Task: estimate the r2SCAN result for an O vacancy near the interface of amorphous Al2O3 on amorphous InGaZn4O7 (1.0 Å into the amorphous InGaZn4O7 from interface 1) (remark: one site in one model; one charge is only metastable; the glass itself may hold the carrier; a lower structure may be missing; the same calculation in HSE06 missed its lab check).
Answer: thermodynamic charge-state transition energy (+2/+1) measured from the valence band top of amorphous InGaZn4O7 2.24 eV and thermodynamic charge-state transition energy (+2/0) measured from the valence band top of amorphous InGaZn4O7 1.68 eV

Q: What does TASK give for oxygen vacancy near the a-HfO2/a-InGaZn4O7 interface (z = 4.0 Å into a-InGaZn4O7 (z = 0 at interface 1), bonding neighbors: 1 In, 3 Zn) (remark: one site in one model; the glass itself may hold the carrier; a nearby site is lower; a lower state of another sort isn't counted; not converged with the cell's size; a lower structure may be missing; the same calculation in HSE06 missed its lab check)?
A: The thermodynamic charge-state transition energy (+2/0) measured from the valence band top of amorphous InGaZn4O7 is 1.53 eV.